DFT results

formula; space group; system; method; remark; D(E) averaged from about 0.4 eV below to about 0.4 eV above E_F [states/eV per atom]
Hf4S2Se3Te3; No. 156; -; r²SCAN; -; 0.148
Cu2SSe; P3m1; at 20 GPa; r2SCAN+D3(BJ); -; 0.280
NbW2MoSe8; Pmm2; -3.6% uniaxial strain along [001]; PBE+D3(BJ); doubtful: the average over energy may be far from the value at the Fermi level itself, and can even change the other way; 0.281
GaB5N5P; No. 156; -; rev-vdW-DF2; -; 0.258